First-principles data

Formula, Method, Remark, Migration barrier of the pair of substitutional Sb and a vacancy on Ru sites (along [1-100]) [eV], Migration barrier of the pair of substitutional Sb and a vacancy on Ru sites (along [11-2-6]) [eV]
Sb diffusion along the (11-21)[1-100] symmetric tilt grain boundary in hcp Ru, r2SCAN meta-GGA, this method missed its lab check, 1.92, 1.92